Calculated properties

HSE06 gives the Ti-Be pair (Ti(Al)–Be(Al)) in wurtzite AlN (charge -1, spin 1/2, about Cs symmetry, nucleus: Al with 4 N at 1.87 to 1.92 Å, 3.26 Å from the atom with the most spin, mean of 2 alike) (remark: the sign means little, as η is near 1) a quadrupole coupling eQVzz/h of ²⁷Al of 3.22 MHz and a field-gradient asymmetry η of 0.95.